First-principles data

- aqueous half-reaction [WO(OH)(H2O)4]²⁺ + e⁻ ⇌ [W(OH)3(H2O)3]⁺: r2SCAN-D4/SMD//B3LYP-D4 with 12 explicit outer waters (remark: the method's mean absolute error on like measurements is 0.30 V) standard reduction potential vs. SHE -0.94 V
- monoclinic ordered Ga$_{0.125}$Al$_{0.875}$N (Cm), point defect La$_{Al}$, atomically ordered alloy, substitution at the 2a Wyckoff site, 4 neighbouring N atoms, average site–N distance 1.90 Å: r2SCAN minimum La–N interatomic distance in charge state +1 2.25 Å, distance of the La atom from the lattice site, charge +1 0.18 Å, minimum La–N interatomic distance in charge state 0 2.28 Å, distance of the La atom from the lattice site, charge 0 0.01 Å
- asymmetric CSL grain boundary in bcc Mo (Σ = 27, 35.4°, (1 $\bar{4}$ 1)/($\bar{1}$1 $\bar{4}$ 5)) with an O interstitial, MLIP stability rank 2/87 (rank 1 most stable), solute coverage 0.79 atoms/nm²: PBEsol (remark: not checked against measurements; the solute changed the boundary's structure) impurity segregation energy from the most stable site in the molybdenum bulk (negative if the impurity is bound) -2.46 eV
- clean InN(0001)-(2×2) surface with In adatoms, neutral O atom on N's site, 1.30 nm² surface cell: rev-vdW-DF2//r2SCAN+rVV10 (remark: r2SCAN+rVV10 missed its lab check; the polar slab has an unscreened field) segregation energy from the 6th to the 2nd atomic layer, negative if favorable -0.70 eV, fourth-layer segregation energy, referenced to the sixth layer, negative if favourable -0.10 eV
- gaseous TaCpCl4⁻, doublet, anion of: tetrachloro(cyclopentadienyl)tantalum: ωB97X-D3(BJ) zero point energy (ZPE) 2.458 eV
- atomic H adsorbed on bare rutile SnO2(110), coverage 0.78 per nm²: r2SCAN+rVV10 (remark: a self-trapped state could be lower; the gap nearly closes, so it's sensitive to the cell and method) closest bonding distance of adsorbate H to surface O 0.96 Å
- Cl + Ti system (two neutral atoms in free space), lowest-energy electronic solution found, vs. two non-interacting atoms: scalar-relativistic Hartree-Fock (remark: not checked against measurements) interaction energy ΔE$_{int}$ at 1.8 Å 0.146 eV, interaction energy ΔE$_{int}$ at 2 Å -2.435 eV
- amorphous mixed oxide of indium, gallium and zinc in the atomic proportions 10:1:1, O atom (bonded to 4 In; 3.05 Å from the defect) at an O vacancy holding one H (charge +1; as H on metal; the missing O was bonded to 3 In; nearest metals In at 2.0 Å, In at 2.3 Å, In at 2.4 Å, In at 3.1 Å and In at 3.6 Å): LAK on r2SCAN geometries (remark: such values missed their lab check; a learned potential made the glass) ¹⁷O QCC (C_Q) 1.43 MHz
- gas-phase dissociation CuCl(C2Me2)⁻ → CuCl⁻ + MeC≡CMe, C2Me2: 2-butyne: ωB97M-V//ωB97X-D3(BJ) (remark: not checked against measurements) energy of dissociation at 0 K 0.86 eV
- otherwise clean Si(001)-2×1, with its top layer of Ge, reaction SiCl2* → SiCl* + Cl* (decomposition of an adsorbed fragment; the group's Cl moves to a surface Ge atom that is bonded to its site) bridging neighbouring atoms of two dimers in one row (Ge and Ge), 2.36 nm² cell: r2SCAN+rVV10 (remark: the reference surface relaxed to a lower form) ZPE correction to the barrier -0.02 eV, ZPE(final state) − ZPE(initial state) -0.01 eV
- C (Fd-3m), Al on C's site, in its lowest form at each charge: r2SCAN P$_{min}$ (q = 0), lowest principal value of the elastic dipole tensor P$_{ij}$ (P > 0 for expansion) 23.7 eV, intermediate principal elastic dipole component, charge 0 (sign convention: positive = expansive) 31.5 eV, largest principal value of the elastic dipole tensor in charge state 0 (positive for lattice expansion) 31.5 eV
- amorphous In-Ga-Zn oxide (In:Ga:Zn = 1:2:1), In atom (bonded to 5 O and 1 H; to 5 O without the defect; 2.13 Å from the defect) at interstitial H (charge -1; as H on metal; nearest metals Ga at 1.7 Å, In at 2.1 Å, In at 2.4 Å, Zn at 2.8 Å and In at 3.0 Å): HSE06 on r2SCAN geometries (remark: such values missed their lab check, which had only other elements; a learned potential made the glass; usually not the lowest form at this charge; includes a lasting rearrangement of the glass; the sign means little, as η is near 1) QCC C_Q for In-115 -229 MHz